crystal	symmetry	case	functional	remark	result
tetragonal ScPt12Sn3	P4/mmm	neutral H(i), 32-atom supercell, referenced to the pure elements	DFT (PBEsol)	-	formation energy 0.30 eV
Cs3Rb2AuBi2	R-3m	-	PET-OMAD-S (machine-learned potential)	-	elastic constant C44 2.85 GPa; Poisson's ratio (Hill average) 0.309; longitudinal speed of sound in a polycrystal 1.896 km/s; transverse speed of sound in a polycrystal 0.997 km/s; elastic Debye temperature 94.64 K
MgCu2O3	Pmmn	Na substituting for Cu, 12.5% Na	r2SCAN meta-GGA	-	density of states within about 0.4 eV of the Fermi level 0.342 states/eV per atom
rhombohedral NaCrSe2	R3m	(11-20) surface plane, 5.6 Å thick film	rMS-RPBEl	-	largest spin moment on one atom 3.350 μB
orthorhombic trinickel aluminide (Ni3Al)	Pmmn	(100) surface plane, 8.1 Å thick film	EAM (force field)	-	surface energy 1.96 J/m2
Mg3Cd3S4Te2	Cm	neutral S vacancy (site 3 of 4), 36-atom cell, from the pure elements	r2SCAN meta-GGA	-	formation energy 3.17 eV
beta-FeB4O7	-	Cu(Fe), sublattice concentration 1/4	DFT (PBEsol)	-	substitution energy 0.01 eV
trirutile Ta2VO6	-	Ga(V), sublattice concentration 1/4	r2SCAN meta-GGA	not the ground state	lattice constant a 4.747 Å; lattice constant c 9.131 Å; mean distance from the doped site to its 6 nearest neighbours 2.027 Å; change in volume per atom -0.833 %
rhombohedral calcium stannate (CaSnO3)	R-3	Cu(Ca), sublattice concentration 1/8	WC	doubtful: it includes the strain energy of another functional's geometry	substitution energy 6.85 eV
rhombohedral thallium tin trichloride (TlSnCl3)	R-3	neutral v(Sn), 30-atom supercell, referenced to the pure elements	MS-PBEl	doubtful: it includes the strain energy of another functional's geometry	formation energy 0.54 eV
monoclinic Pb4S3Se	P21/m	-	HSE06 hybrid DFT	-	computed band gap 0.83 eV
hexagonal Co4PdNi	P-6m2	neutral v(Co) (next to 9 Co and 3 Pd), 54-atom host supercell	r2SCAN meta-GGA	doubtful	net spin moment of the cell 74.48 μB
tetragonal La2AuGe	P4/mmm	neutral La(Au), 32-atom host supercell	optPBE-vdW	-	density of states within about 0.4 eV of the Fermi level 0.935 states/eV per atom
tetragonal LaScIn	P4/nmm	(001) surface plane, 7.8 Å thick film	HSE06 hybrid DFT	doubtful: it includes the strain energy of another functional's geometry	surface energy 0.55 J/m2
monoclinic CoTa2Se6	C2/m	-	rev-vdW-DF2	-	computed band gap 0.00 eV
BaZn2Al5	Immm	-	r2SCAN meta-GGA	-	formation energy -0.18 eV/atom